crystal & case & method & remark & IAO atomic charge of aluminum in the electronic ground state [e] \\
\hline
amorphous Al$_2$O$_3$ on an amorphous InGaZnO$_4$ substrate & Al atom (bonded to 5 O at 1.74 to 1.98 Å; 2.2 Å from the defect's centre; 2.9 Å into the amorphous Al2O3 from the interface) at an O vacancy (charge +2; 5.1 Å into the amorphous Al2O3 from the interface) in a stack & HSE06 hybrid DFT & one small model of the interface; includes a wider rearrangement of the stack & 1.31 \\
amorphous Al2O3 on amorphous SiO2 & Al atom (bonded to 1 H at 1.62 Å and 3 O at 1.71 to 1.81 Å; bonded to the added H; at the interface) at interstitial H (charge -1; 0.3 Å into the amorphous SiO2 from the interface) in a stack & HSE06 hybrid DFT & one small model of the interface; includes a wider rearrangement of the stack; atoms move off their sites & 1.24 \\